Relaxed structures from a DFT study of an O vacancy near the interface of amorphous Y2O3 on amorphous SiO2

They can include metastable forms and reference structures, such as a clean host or a free molecule. Learned potentials proposed many of the starting structures, and made any amorphous part.

A periodic cell (O129Si35Y40, charge -1, net moment 1 μB), relaxed in HSE06:
204
Lattice="11 0 0 0 11 0 0 0 24.2653" pbc="T T T"
Y 1.225 0.954 0.001
Si 1.238 5.866 0.176
Y 9.04 6.67 0.436
O 10.416 2.275 0.542
O 10.768 5.282 0.537
Y 7.3 9.635 0.483
Si 4.285 0.903 0.591
O 6.952 7.535 0.62
O 1.316 7.407 0.702
O 5.699 0.312 1.036
O 8.718 0.26 0.989
O 2.378 5.109 1.038
O 5.503 4.551 1.231
Y 5.14 6.666 1.172
O 9.146 8.572 1.441
O 3.287 1.619 1.68
O 7.935 3.048 1.688
O 3.842 8.356 1.699
O 0.814 0.084 1.895
Y 3.756 3.748 2.164
Y 10.052 3.943 2.309
O 8.604 5.817 2.334
O 6.827 9.631 2.586
Y 7.151 1.07 2.667
Y 2.098 7.096 2.839
Y 10.171 9.988 2.765
O 5.562 2.659 3.124
Y 7.647 7.723 3.147
Y 6.929 4.414 3.222
O 5.89 6.442 3.29
Y 1.882 1.12 3.455
O 0.456 2.861 3.584
O 3.303 5.247 3.667
O 0.759 8.651 3.719
Y 4.853 9.447 3.704
O 0.521 5.779 3.811
O 8.905 0.506 3.918
O 8.79 3.781 4.328
O 9.057 8.75 4.409
O 3.365 10.8 4.416
O 6.131 0.354 4.517
O 3.393 7.962 4.48
O 2.973 2.594 4.842
Y 1.655 4.363 5.031
Y 10.477 7.246 5.001
O 0.75 0.416 5.217
Y 9.929 2.002 5.175
Y 5.103 2.157 5.194
Y 4.574 6.224 5.2
O 6.352 8.366 5.257
O 5.991 4.33 5.375
Y 1.977 9.428 5.415
Y 7.707 10.23 5.448
O 9.229 6.233 6.42
Y 7.923 4.495 6.534
O 2.913 5.508 6.507
O 8.201 2.306 6.624
O 0.463 3.029 6.563
O 0.713 7.984 6.614
Y 2.102 1.478 6.75
O 4.273 1.548 7.169
O 4.165 8.206 7.395
O 6.544 10.449 7.445
Y 6.405 8.023 7.508
O 2.114 10.431 7.522
O 6.677 5.877 7.978
Y 2.307 7.064 7.952
Y 7.737 1.131 8.347
Y 10.968 9.977 8.26
Y 9.903 6.699 8.439
O 8.801 8.743 8.419
Y 4.34 10.291 8.394
Y 10.906 3.263 8.646
O 9.063 4.51 8.662
O 0.832 5.331 8.767
Y 4.295 2.884 8.855
O 9.897 1.254 9.039
O 2.075 2.248 8.962
O 0.507 8.121 9.165
O 6.504 2.867 9.367
O 5.828 8.761 9.545
O 4.555 1.076 9.906
Y 7.234 4.922 9.857
O 2.757 7.038 10.252
O 3.201 9.733 10.347
O 0.653 10.618 10.305
O 8.573 6.843 10.403
Y 7.786 9.042 10.356
O 7.721 0.212 10.468
O 3.651 4.195 10.6
Y 1.687 5.258 10.703
Y 2.503 0.799 10.805
Y 9.863 0.7 11.134
O 5.526 6.007 11.09
Y 1.284 8.638 11.058
Y 4.539 8.072 11.154
Y 6.152 1.587 11.437
O 10.967 6.482 11.502
Si 4.687 4.777 11.737
Si 9.387 6.368 11.728
O 9.749 9.419 11.65
O 8.704 4.884 11.893
O 8.277 2.274 12.087
O 5.699 3.614 12.121
O 0.805 1.558 12.2
Si 0.418 3.136 12.209
O 6.4 9.034 12.417
O 4.134 0.93 12.548
O 3.031 8.402 12.822
Si 8.726 3.572 12.902
O 1.648 4.083 12.887
O 3.714 5.453 12.934
O 8.949 7.308 13.001
Si 9.535 8.822 13.129
O 10.253 3.356 13.365
Si 2.38 5.187 13.822
O 0.012 8.715 13.797
Si 6.872 9.709 13.802
O 6.232 0.246 13.883
O 8.515 9.835 13.868
Si 4.577 0.478 14.005
O 1.353 6.444 14.017
O 7.852 4.001 14.175
Si 3.443 8.613 14.351
O 4.082 10.06 14.558
Si 0.856 7.768 14.821
O 4.453 7.468 14.938
O 4.086 1.522 15.144
O 6.814 6.254 15.196
O 6.575 8.876 15.164
O 2.669 4.724 15.333
O 2.137 8.584 15.31
Si 7.349 4.766 15.48
Si 5.901 7.497 15.665
O 0.07 4.219 15.956
O 6.113 3.92 16.066
O 10.974 7.497 16.135
Si 1.625 4.129 16.412
O 1.958 2.566 16.485
Si 3.333 1.741 16.553
O 8.574 4.795 16.555
O 9.381 2.288 16.843
Si 9.825 3.839 16.919
O 2.854 0.388 17.285
O 6.873 1.676 17.303
O 5.784 7.444 17.301
O 4.358 2.608 17.448
Si 5.906 2.997 17.356
Si 10.583 7.885 17.649
O 9.09 8.486 17.623
O 1.724 4.938 17.821
Si 8.39 1.557 17.894
O 4.174 9.318 17.958
O 8.933 0.067 18.134
O 6.795 9.687 18.095
O 10.356 4.044 18.447
Si 5.578 8.66 18.358
O 0.523 8.945 18.433
O 10.654 6.549 18.515
Si 8.341 9.618 18.49
Si 3.443 10.618 18.56
O 6.332 3.84 18.672
Si 0.441 5.18 18.809
O 4.5 0.619 19.251
O 8.375 2.319 19.325
O 2.399 10.127 19.685
Si 7.162 3.209 19.914
Si 1.099 9.207 19.93
O 5.592 8.429 19.964
O 8.496 9.235 20.063
O 0.911 5.215 20.337
Si 5 1.12 20.696
O 6.158 2.239 20.708
O 1.358 7.81 20.725
O 7.719 4.384 20.841
O 0.067 10.072 20.832
O 3.288 6.077 21.04
Si 1.704 6.298 21.246
O 8.381 6.886 21.351
Si 5.469 9.199 21.416
O 5.64 10.813 21.359
O 3.752 1.79 21.452
Si 8.31 8.493 21.467
O 5.872 6.096 21.64
Si 7.415 5.646 21.798
Si 4.376 5.797 22.208
O 4.197 8.818 22.219
O 6.917 8.89 22.21
Si 10.706 10.036 22.419
O 4.396 4.18 22.471
O 9.453 8.95 22.549
Si 3.648 2.763 22.75
O 1.312 6.044 22.784
O 10.211 0.465 23.023
O 8.056 1.914 23.307
O 7.761 5.235 23.311
O 1.01 9.766 23.274
O 2.209 2.708 23.36
O 4.038 6.596 23.541
O 4.753 2.167 23.859
Y 2.881 8.719 23.947
Y 6.796 3.39 24.14
O 3.31 10.897 24.099
Si 9.27 1.351 24.154

A periodic cell (O130Si35Y40), relaxed in r2SCAN:
205
Lattice="11 0 0 0 11 0 0 0 24.2653" pbc="T T T"
Y 1.249 0.95 0.008
Si 1.266 5.881 0.179
Y 9.102 6.686 0.448
O 10.811 5.25 0.524
Y 7.338 9.631 0.47
Si 4.31 0.873 0.612
O 10.443 2.278 0.56
O 1.286 7.422 0.723
O 6.99 7.527 0.657
O 5.721 0.262 1.04
O 8.759 0.257 1.026
O 2.428 5.17 1.065
O 5.545 4.555 1.244
Y 5.159 6.667 1.183
O 9.181 8.577 1.471
O 3.321 1.549 1.74
O 7.978 3.064 1.705
O 3.847 8.362 1.722
O 0.84 0.048 1.903
Y 3.779 3.715 2.127
Y 10.117 3.958 2.3
O 8.673 5.834 2.374
O 6.862 9.639 2.61
Y 7.164 1.067 2.65
Y 2.119 7.044 2.835
Y 10.183 9.98 2.799
O 5.587 2.655 3.124
Y 6.964 4.418 3.227
Y 7.667 7.733 3.17
O 5.914 6.438 3.316
Y 1.902 1.046 3.482
O 0.498 2.809 3.577
O 3.348 5.181 3.69
O 0.758 8.587 3.743
Y 4.832 9.421 3.682
O 0.536 5.69 3.78
O 8.901 0.508 3.951
O 8.836 3.814 4.392
O 6.082 0.332 4.495
O 3.401 7.898 4.496
O 9.07 8.772 4.478
O 3.328 10.731 4.502
O 2.985 2.527 4.882
Y 10.446 7.156 4.955
Y 9.986 2.026 5.124
Y 1.709 4.325 5.059
Y 5.124 2.161 5.206
Y 4.612 6.187 5.229
O 0.663 0.328 5.3
O 6.343 8.396 5.251
O 6.033 4.288 5.399
Y 7.641 10.264 5.436
Y 1.973 9.31 5.463
O 9.118 6.272 6.416
Y 7.965 4.424 6.542
O 8.238 2.065 6.568
O 0.505 2.989 6.559
O 2.993 5.414 6.566
O 0.702 7.781 6.633
Y 2.145 1.407 6.757
O 4.338 1.479 7.195
O 4.211 8.152 7.387
Y 6.43 7.966 7.486
O 2.163 10.344 7.545
O 6.632 10.425 7.481
O 6.663 5.83 7.971
Y 2.369 6.992 8.008
Y 7.659 1.166 8.433
Y 10.001 6.717 8.374
O 8.973 8.867 8.391
Y 0.058 9.992 8.373
Y 4.372 10.256 8.418
O 9.091 4.457 8.602
Y 10.949 3.221 8.665
O 0.865 5.312 8.765
O 9.914 1.119 8.945
O 2.131 2.171 8.947
Y 4.31 2.875 8.857
O 0.598 8.12 9.209
O 6.532 2.893 9.36
O 5.889 8.705 9.542
Y 7.277 4.929 9.85
O 4.636 1.058 9.938
O 2.795 6.975 10.315
Y 7.853 9.061 10.331
O 8.65 6.845 10.351
O 3.266 9.711 10.366
O 0.731 10.644 10.376
O 7.763 0.227 10.513
O 3.647 4.114 10.659
Y 1.665 5.186 10.742
Y 2.585 0.785 10.873
O 0.192 3.366 10.972
Y 9.917 0.744 11.134
O 5.551 5.947 11.092
Y 1.344 8.605 11.141
Y 4.599 8.032 11.188
Y 6.174 1.555 11.535
O 0.017 6.494 11.535
O 9.796 9.452 11.636
Si 9.429 6.387 11.714
Si 4.702 4.732 11.765
O 8.772 4.894 11.902
O 8.323 2.295 12.086
O 5.711 3.578 12.189
O 6.441 9.051 12.41
O 0.886 1.426 12.462
Si 0.515 2.974 12.528
O 4.143 0.926 12.598
Si 8.745 3.59 12.924
O 3.73 5.446 12.949
O 3.079 8.425 12.85
O 1.683 4.037 12.988
O 8.954 7.343 12.961
Si 9.57 8.848 13.114
O 10.25 3.328 13.47
O 0.053 8.703 13.772
Si 6.914 9.723 13.803
O 6.26 0.262 13.882
Si 2.424 5.198 13.878
O 8.557 9.862 13.862
O 1.372 6.437 14.027
Si 4.601 0.487 14.06
O 7.851 4.023 14.176
Si 3.472 8.626 14.39
O 4.106 10.075 14.627
Si 0.87 7.766 14.836
O 4.486 7.476 14.956
O 4.137 1.556 15.184
O 6.852 6.281 15.191
O 6.609 8.899 15.167
O 2.154 8.575 15.334
O 2.722 4.765 15.392
Si 7.37 4.79 15.495
Si 5.94 7.517 15.679
O 0.109 4.254 15.979
O 6.131 3.954 16.094
O 10.964 7.507 16.136
O 1.984 2.587 16.49
Si 1.662 4.155 16.457
Si 3.364 1.769 16.59
O 8.606 4.824 16.557
O 9.399 2.312 16.847
Si 9.852 3.861 16.933
O 2.885 0.411 17.309
O 6.889 1.695 17.313
O 5.824 7.465 17.314
Si 5.93 3.025 17.386
O 4.376 2.647 17.492
Si 10.588 7.895 17.662
O 9.09 8.488 17.652
Si 8.412 1.57 17.9
O 1.753 4.952 17.871
O 4.188 9.329 17.976
O 8.964 0.077 18.124
O 6.806 9.726 18.107
Si 5.6 8.682 18.37
O 0.541 8.957 18.432
O 10.372 4.053 18.468
O 10.669 6.561 18.532
Si 8.353 9.642 18.506
Si 3.466 10.634 18.586
O 6.371 3.86 18.704
Si 0.453 5.192 18.842
O 4.523 0.632 19.29
O 8.398 2.31 19.345
O 2.408 10.153 19.706
Si 7.195 3.211 19.944
Si 1.117 9.215 19.933
O 5.622 8.439 19.976
O 8.495 9.279 20.09
O 0.917 5.223 20.373
Si 5.022 1.13 20.74
O 6.177 2.257 20.749
O 1.403 7.817 20.721
O 0.064 10.057 20.842
O 7.77 4.374 20.88
O 3.326 6.05 21.046
Si 1.744 6.307 21.25
O 8.418 6.902 21.337
Si 5.476 9.204 21.43
O 5.665 10.821 21.404
O 3.775 1.795 21.517
Si 8.314 8.506 21.48
O 5.915 6.105 21.642
Si 7.462 5.66 21.806
Si 4.422 5.801 22.214
O 4.178 8.818 22.195
O 6.915 8.87 22.24
Si 10.712 10.036 22.43
O 4.466 4.185 22.52
O 9.443 8.966 22.588
Si 3.688 2.781 22.806
O 1.365 6.08 22.799
O 10.234 0.473 23.035
O 8.06 1.883 23.339
O 7.812 5.268 23.328
O 1.021 9.762 23.28
O 2.259 2.755 23.454
O 4.077 6.612 23.544
O 4.781 2.178 23.931
Y 2.884 8.714 23.941
Y 6.832 3.416 24.125
O 3.331 10.898 24.083
Si 9.296 1.346 24.177

A periodic cell (O259Si70Y80, charge +2), relaxed in HSE06:
409
Lattice="11 11 0 -11 11 0 0 0 24.2653" pbc="T T T"
Y 1.187 11.982 0.033
Si 1.233 5.906 0.18
Si 1.212 16.934 0.156
Y -1.945 6.692 0.415
Y -2.003 17.668 0.367
O -0.639 2.249 0.504
O -0.222 5.276 0.533
Y 7.241 9.626 0.488
Y -3.685 9.658 0.493
O -0.248 16.32 0.502
O -4.033 7.565 0.605
Si -6.725 11.885 0.607
O -0.616 13.323 0.576
O 1.263 7.445 0.714
O 6.9 7.524 0.654
Si 4.23 11.892 0.664
O 1.281 18.46 0.724
O 8.665 11.248 0.987
O -5.308 11.281 1.033
O 2.355 16.187 1.036
O 2.397 5.197 1.054
Y -5.847 6.692 1.149
O 5.598 11.224 1.141
O -2.27 11.27 1.053
Y 5.068 6.654 1.153
O -5.508 15.553 1.205
O 5.518 15.582 1.218
O -1.891 19.559 1.4
O -1.852 8.564 1.488
O -7.163 8.357 1.725
O 3.813 8.384 1.696
O -7.689 12.563 1.749
O 7.918 14.044 1.685
O -3.071 14.056 1.695
O 3.237 12.61 1.757
O -10.234 11.072 1.898
O 0.762 11.102 1.933
Y -7.266 14.726 2.089
Y 3.737 14.763 2.061
Y -0.976 3.912 2.209
O -2.405 5.789 2.293
Y -0.926 14.992 2.282
O -2.398 16.813 2.293
O -4.158 9.635 2.64
O 6.862 9.646 2.647
Y -3.877 12.086 2.653
Y 7.123 12.08 2.656
Y -0.878 20.95 2.741
Y 2.057 7.104 2.832
Y -0.857 9.99 2.806
Y 2.081 18.059 2.826
Y -3.334 7.708 3.136
Y 7.627 7.695 3.097
O -5.444 13.681 3.109
O 5.526 13.676 3.107
Y -4.085 4.408 3.211
Y -4.077 15.424 3.189
O -5.101 6.441 3.286
O 5.866 6.434 3.264
Y -9.127 12.058 3.446
O 0.467 2.855 3.515
Y 1.836 12.102 3.496
O 3.307 5.205 3.64
Y 4.784 9.452 3.596
O 0.44 13.859 3.591
Y -6.225 9.41 3.657
O 3.317 16.186 3.66
O 0.712 19.612 3.736
O 0.528 5.809 3.848
O 0.742 8.662 3.772
O 0.508 16.728 3.792
O -2.139 11.517 3.984
O 8.875 11.49 3.954
O -2.231 3.764 4.354
O -7.728 10.716 4.449
O 3.324 10.783 4.418
O -2.202 14.861 4.377
O -1.975 19.725 4.402
O -7.643 7.911 4.5
O 3.382 7.949 4.46
O -1.971 8.729 4.485
O -4.978 11.366 4.484
O 6.074 11.378 4.51
O -8.037 13.537 4.843
O 2.91 13.543 4.933
Y 1.677 4.355 4.981
Y -0.573 18.179 4.964
Y -1.011 2.032 5.059
Y 4.563 6.205 5.139
Y -0.512 7.246 5.061
Y -1.052 13.071 5.129
Y 1.682 15.359 5.058
O 6.275 8.361 5.238
Y -5.902 13.217 5.178
Y 5.03 13.17 5.164
Y 4.592 17.201 5.176
O -4.701 8.354 5.269
O -10.323 11.383 5.289
O 0.666 11.382 5.334
Y -9.085 9.341 5.44
Y 2.003 9.396 5.447
Y -3.439 10.224 5.355
Y 7.587 10.175 5.354
O -4.994 15.333 5.365
O 6.039 15.283 5.425
O 0.538 3.008 6.493
Y -3.002 4.424 6.544
O 2.9 5.492 6.497
O -1.658 6.121 6.499
Y -3.054 15.497 6.503
O 3.003 16.449 6.537
O -1.914 17.369 6.455
O -2.74 13.21 6.627
O 0.472 14.037 6.565
O 0.713 18.771 6.623
O 0.723 7.998 6.693
Y -8.843 12.437 6.703
Y 2.098 12.458 6.799
O 8.554 13.223 6.767
O 4.322 12.482 7.188
O -6.688 12.566 7.183
O -6.77 8.173 7.448
O 4.16 8.182 7.405
O -4.292 10.425 7.43
Y 6.327 7.931 7.45
Y -4.557 7.994 7.518
O -8.833 10.4 7.531
O 6.72 10.423 7.457
O 2.187 10.392 7.568
O -4.198 5.876 8.035
Y 2.355 7.006 7.983
O -4.415 16.822 7.959
Y 2.388 18.005 7.984
Y 0.103 9.865 8.338
Y -6.644 10.25 8.411
Y 4.365 10.282 8.415
Y -3.307 12.165 8.4
Y 7.754 12.152 8.436
Y -0.943 17.796 8.366
Y -0.092 3.188 8.487
Y -1.032 6.625 8.522
O -2.042 8.684 8.502
O -1.868 19.999 8.478
Y 0.141 21.074 8.504
Y -0.119 14.266 8.641
O -1.93 15.516 8.577
O -1.888 4.436 8.741
O 0.857 16.341 8.737
O 0.852 5.202 8.914
O -1.079 12.108 8.915
Y 4.331 13.846 8.853
Y -6.71 13.87 8.888
O 2.044 2.239 9.03
O 2.158 13.202 8.979
O -1.018 1.168 9.127
O 0.637 8.04 9.242
O 0.683 19.172 9.207
O 6.574 13.846 9.358
O -4.478 13.878 9.439
O 5.911 8.677 9.51
O -5.087 8.75 9.554
Y -3.718 15.954 9.801
Y -3.725 4.907 9.882
O 4.652 12.046 9.937
O -6.384 12.052 9.884
O 2.87 6.906 10.287
Y 7.872 9.064 10.274
O -7.737 9.697 10.316
O -2.361 17.859 10.324
O 2.812 17.956 10.323
Y -3.13 8.994 10.406
O 3.307 9.689 10.371
O 0.744 10.589 10.352
O -3.211 11.183 10.473
O 7.78 11.246 10.54
O -2.267 6.631 10.609
O -10.24 10.679 10.59
O 3.699 15.126 10.64
Y 1.686 16.163 10.688
O 3.66 4.04 10.77
Y 1.782 5.204 10.794
Y 2.584 11.781 10.843
Y -8.33 11.744 10.935
O 0.181 14.395 10.92
O -5.446 5.996 11.083
Y -6.395 8.044 11.147
Y 1.417 8.604 11.142
Y -1.064 11.702 11.079
O 5.565 5.87 11.17
Y 4.66 8.003 11.168
Y 9.848 11.649 11.244
Y 1.37 19.557 11.169
Y -4.755 12.573 11.45
Y 6.203 12.6 11.496
O 0.014 17.483 11.472
O 0.24 6.584 11.579
O -1.251 20.396 11.62
O -1.249 9.432 11.659
Si 4.739 15.755 11.745
Si -1.569 17.367 11.67
O -2.224 15.873 11.84
Si -1.307 6.299 11.886
Si -6.273 15.665 11.864
O -2.656 13.282 12.075
O 5.85 14.653 12.079
O -1.435 4.699 12.198
O 8.585 13.28 12.19
O -5.336 14.487 12.341
O -4.447 8.936 12.433
O 6.457 9.041 12.393
O 0.892 12.438 12.375
O -6.645 11.673 12.456
Si 0.513 13.984 12.461
O 4.2 12.014 12.562
O 1.394 1.504 12.828
O -7.923 8.432 12.797
O 3.144 8.356 12.831
Si -2.239 14.591 12.893
O 1.687 15.039 12.916
O -2.039 18.282 12.948
O 3.707 5.419 13.011
O 3.778 16.367 12.978
Si -1.89 3.445 13.147
O -1.789 7.258 13.12
Si -1.333 8.828 13.146
Si -1.45 19.788 13.099
O 1.607 4.103 13.349
O -0.732 14.33 13.424
O 0.215 8.852 13.663
O 0.047 19.668 13.728
Si 1.013 2.659 13.81
Si -3.999 9.587 13.841
Si 6.92 9.728 13.78
O 8.569 9.834 13.843
O 6.315 11.293 13.825
O -4.626 11.125 13.931
Si -6.262 11.311 13.947
Si 2.429 16.158 13.855
O -0.578 2.829 13.952
Si 2.464 5.343 14.028
O -2.37 9.734 13.976
Si 4.655 11.522 14.006
O 1.409 17.431 13.978
O 1.417 6.565 14.126
O -3.1 15.078 14.148
O -2.94 4.045 14.19
Si -7.547 8.574 14.342
Si 3.548 8.636 14.353
O 4.22 10.068 14.489
O -6.846 9.985 14.607
Si 0.939 7.963 14.824
Si 0.864 18.735 14.798
O -6.573 7.387 14.863
O -6.849 12.468 14.915
O 4.514 7.476 14.969
O -4.256 6.173 15.196
O -4.4 8.761 15.17
O 6.618 8.923 15.156
O 4.131 12.51 15.166
O -4.118 17.312 15.216
O 2.25 8.709 15.323
O 2.134 19.575 15.281
O 2.634 15.708 15.374
Si -3.624 4.733 15.471
Si -3.626 15.805 15.472
O 1.831 2.582 15.584
O 2.711 4.961 15.585
Si -5.16 7.425 15.653
Si 5.968 7.544 15.7
O -0.076 7.846 16.048
O 6.196 14.772 15.974
O -4.907 14.974 15.986
O 0.038 15.13 15.994
O 0.053 4.338 16.084
O -0.048 18.472 16.086
Si -7.751 12.741 16.186
Si 1.615 4.128 16.412
O 1.985 13.531 16.489
Si 1.596 15.081 16.45
O -2.459 4.865 16.599
Si 3.369 12.726 16.578
O -2.441 15.804 16.584
O -1.782 13.283 16.811
O -1.576 2.363 16.941
Si -1.231 3.936 17.036
Si -1.23 14.794 16.952
O -8.332 11.561 17.1
O -6.897 13.77 17.074
O -4.344 12.669 17.188
Si -5.281 14.023 17.216
O -5.432 7.44 17.263
O 5.828 7.507 17.329
O 2.897 11.376 17.314
O 6.927 12.625 17.324
Si 5.962 13.947 17.332
O 4.406 13.6 17.451
Si -0.309 7.953 17.641
Si -0.46 18.845 17.608
O -1.942 19.48 17.578
O -1.859 8.36 17.823
O -6.792 9.603 17.816
Si -2.817 12.524 17.801
Si 8.429 12.55 17.949
O 1.679 15.885 17.858
O 1.758 4.356 17.992
O -4.205 9.561 18.028
O -2.209 11.048 18.024
O 4.175 9.327 18.063
O 6.81 9.748 18.124
O 9.005 11.065 18.13
O 0.182 6.534 18.202
Si -5.535 8.705 18.281
Si 5.608 8.707 18.408
Si -7.665 10.816 18.408
O 0.482 19.905 18.384
O 0.53 9.043 18.478
Si -2.684 9.582 18.495
Si 8.366 9.627 18.477
O -0.691 14.981 18.481
O -0.408 17.498 18.454
O -0.781 4.211 18.566
Si 3.448 10.646 18.631
O -4.966 14.781 18.608
O 6.413 14.843 18.603
Si 0.528 5.104 18.835
Si 0.381 16.145 18.824
O -6.771 11.955 19.127
O -2.879 13.289 19.228
O 4.491 11.666 19.312
O 8.378 13.291 19.388
O -8.67 10.21 19.506
O 2.385 10.2 19.763
Si -4.053 14.217 19.834
O -5.603 8.43 19.873
Si 7.178 14.251 19.908
Si 1.097 20.22 19.854
O 5.652 8.466 20.014
O 8.535 9.231 20.045
Si 1.082 9.281 19.985
O -2.589 9.367 20.1
O 0.895 5.262 20.369
O 0.845 16.254 20.352
Si -6.209 12.217 20.626
O 1.431 18.835 20.64
Si 5.026 12.168 20.743
O -5.026 13.31 20.736
O 6.124 13.349 20.72
O -3.422 15.408 20.697
O -3.259 4.459 20.793
O 1.334 7.869 20.76
O 0.092 21.072 20.802
O 0.007 10.102 20.877
O 3.264 6.121 21.029
O -5.58 10.829 21.095
O 3.269 16.999 21.052
Si 1.699 17.327 21.22
Si 1.689 6.359 21.262
Si -5.692 9.23 21.312
O -2.664 17.87 21.284
O -2.676 6.993 21.36
Si 8.334 8.472 21.437
O 5.735 10.873 21.367
Si -2.809 8.6 21.481
Si 5.531 9.261 21.453
O -7.405 12.812 21.521
O -5.147 6.103 21.626
O 3.782 12.78 21.559
O 5.826 6.112 21.651
Si -3.635 16.635 21.723
Si -3.591 5.7 21.773
O -6.943 8.851 22.148
O -4.246 8.979 22.142
Si 4.334 5.819 22.207
O 6.98 8.92 22.236
Si 4.372 16.789 22.216
O 4.268 8.919 22.288
Si -0.292 21.009 22.382
Si -0.366 10.08 22.459
O -6.679 15.206 22.505
O -1.482 19.86 22.502
O -1.698 9.076 22.604
O 4.439 15.181 22.562
O 1.298 6.089 22.794
Si -7.411 13.79 22.819
Si 3.667 13.771 22.834
O 1.301 17.157 22.774
O 10.153 11.415 23.004
O -0.799 11.526 23.068
O -3.245 16.203 23.225
O -3.223 5.27 23.28
O 0.935 9.768 23.308
O 7.99 12.887 23.305
O 1.008 20.787 23.257
O -3.002 12.86 23.361
O 2.192 2.75 23.53
O 3.983 6.646 23.521
O 2.234 13.747 23.463
O 4.047 17.631 23.53
Y -8.145 8.728 23.933
Y 2.844 8.758 23.928
O -6.275 13.177 23.896
O 4.749 13.175 23.981
O -7.715 10.9 24.112
O 3.243 10.93 24.132
Si 9.218 12.313 24.122
Y -4.217 14.399 24.115
Y 6.795 14.433 24.106
Si -1.754 12.373 24.207
Y -9.821 11.93 24.256
